intermetallic Rh2ZnIn2(100) surface in P4/mbm, thickness t = 9.8 Å by vdW-DF2 -> E_vac − EF 4.24 eV
CaIrCoSi2 (calcium iridium cobalt silicide) in I-4m2, (100) slab, thickness t = 5.9 Å by HSEsol -> E_vac − EF 4.30 eV